r2SCAN meta-GGA run on NdRuHgSi (space group P4/nmm) finished: volume = 22.0 Å³/atom
r2SCAN+rVV10 run on TbLuBr3 (space group C2/m, monoclinic) finished: mean surface energy of the equilibrium shape = 0.21 J/m², share of the equilibrium shape on its main form of face = 37 %, flatness of the equilibrium shape = 1.19, elongation of the equilibrium shape = 4.59, sphericity of the equilibrium shape = 0.71, formation energy of a 5 nm particle = -1.625 eV per atom